Simulation summary

1. LaS<sub>2</sub>Th [R-3m, #166]: r²SCAN volumetric mass density 7.41 g/cm^3, energy above the lowest-energy combination of other phases 11 meV per atom, energy of cohesion 6.17 eV atom⁻¹, density of states at the Fermi level 0.59 per eV per atom